First-principles data

- trigonal AlYO3 [P3m1, trigonal]: r²SCAN conduction-band effective mass 0.41 m₀
- orthorhombic Sc5InN6 [Cmmm, orthorhombic], +1.5% [100]/[001] shear strain: GGA-PBE conduction-band effective mass 0.28 m₀